First-principles data

Within DFT-PBE, Sc$_2$AlAs$_3$(001) (space group Immm, orthorhombic) (film 17.2 angstroms in thickness) is found to have a WF of 4.13 eV. marcasite-type copper diselenide(010) (film 9.2 angstroms in thickness) was studied in DFT-PBE, where its WF equals 5.07 eV.